{"formula": "ZnAg2IrSc4", "sg": "R-3m, #166", "xc": "r2SCAN+SOC", "DOS within ~0.2 eV of EF [states/eV per atom]": 0.635}
{"formula": "Ru3Ti5", "sg": "Im-3m, #229", "xc": "PBEsol", "elastic tensor component C44 [GPa]": 53.65, "largest atomic spin magnetic moment [μB]": 0.147, "polycrystalline Poisson's ratio ν (Hill average)": 0.341, "longitudinal acoustic velocity (polycrystalline average) [km/s]": 6.106, "vt (polycrystal) [km/s]": 2.997, "Debye temperature from elastic constants [K]": 410.9}
{"formula": "Co3Cr2Mn", "sg": "C2/m, #12", "case": "same cell size and shape as MnPt2Co3", "xc": "r2SCAN+rVV10", "magnetic moment [μB/atom]": 2.57}
{"formula": "V7Ta", "sg": "I4/mmm, #139", "xc": "HSE06", "mean atomic volume [Å3/atom]": 13.7}